Simulation summary

ScTi2 (Cmcm, orthorhombic) by r2SCAN => plasma energy ħω_p 1.63 eV, rms electron group velocity at EF 2.21 ×10⁵ m/s, λ × ρ0 44.1 ×10⁻¹⁶ Ω m², minimum unscreened plasma frequency 0.67 eV, highest plasma frequency ωp in any direction 2.50 eV, product of resistivity and electron mean free path along the most favourable axis 20.3 ×10⁻¹⁶ Ω m²